compound, case, theory, remark, "log10(equilibrium coverage) of the molecularly adsorbed species at 250 °C, as a fraction of sites and with reactions neglected"
"OH-covered m-HfO₂(1̄11) (terminal hydroxyls: 2.3 nm⁻², bridging hydroxyls: 2.3 nm⁻²)", "MoCl5 adsorbed, 1.31 nm² surface unit cell, gas-phase pressure of 10 Pa", transition-state theory on ωB97M-V//r²SCAN+rVV10, not checked against measurements; includes a rearrangement of the surface, 0.0